First-principles data

| compound | space group | case | functional | remark | result |
|---|---|---|---|---|---|
| L12-ordered Au₃Cu (311) | - | 4.8 Å thin film | GGA-PBEsol | - | surface energy 1.25 J/m2 |
| Mo2Pd3 | I4/mmm | - | PBEsol+DMFT | - | largest lasting moment of a d shell in the paramagnet 0.194 μB; largest instantaneous moment of a d shell 1.812 μB; mass enhancement of the quasiparticles 1.148 |
| CsCoF₃ (112̄0) | P6₃/mmc | 9.3 Å thin film | r2SCAN+rVV10 | doubtful: the reference from which the result counts may be unsound | surface energy 0.27 J/m2 |
| Sc2MnRh5B2 | P4/mbm | Co substituting for Mn, 1 in 4 | optPBE-vdW | not the ground state; doubtful: it includes the strain energy of another functional's geometry | substitution energy 0.72 eV |
| ordered CuGaTe₁.₅S₀.₅ | C2 | - | mBJ | - | calculated band gap 1.12 eV |
| BaMnP2Se8 | P-3 | - | SevenNet-l3i5 (machine-learned potential) | - | volume 26.7 Å³/atom |
| MgHfBi (100) | P4/nmm | 8.7 Å thin film | GGA-PBEsol | - | density of states within about 0.2 eV of the Fermi level 0.393 states/eV per atom |
| TiPt₇ (100) | I4/mmm | 9.7 Å thin film | r²SCAN | - | work function 5.30 eV |
| SrAgCu2Sb2 | P-3m1 | K substituting for Sr, 1 in 4 | GGA-PBEsol | - | substitution energy 1.44 eV |
| ordered Zr₀.₅Ti₀.₅SnSe₄ | P2 | - | LDA | doubtful: it includes the strain energy of another functional's geometry | energy of mixing from ZrSn3Se8 and ZrTi3Se8 in the P2/m structure 22.47 meV/atom |
| CaMgNiGe₂ | I4̄m2 | - | rVV10 | - | density of states within about 0.4 eV of the Fermi level 0.496 states/eV per atom |
| Pd4Cd4Ag | Imm2 | - | r²SCAN | - | density of states within about 0.4 eV of the Fermi level 0.281 states/eV per atom; energy of mixing from Pd4Ag5 and Pd4Cd5 in the I4/mmm structure -29.33 meV/atom |
| MgY₂Ag₅ | I4/mmm | neutral Ag-site vacancy (VAg) (next to 8 Ag, 4 Mg and 2 Y), relative to the pure elements, supercell of 32 atoms | HSE | doubtful: it includes the strain energy of another functional's geometry | formation energy 0.91 eV |
| Ag₃Te | Pm3̄m | Pb substituting for Ag (PbAg), 1/24 substitution | MS-PBEl | - | density of states within about 0.4 eV of the Fermi level 0.223 states/eV per atom |
| Zr₃NbN₃ | Cmcm | - | GGA-PBEsol | - | volume 13.0 Å³/atom |
| FeCo5Ga2 | I4/mmm | Al substituting for Ga, 1 in 8 | GGA-PBEsol | - | substitution energy -0.49 eV |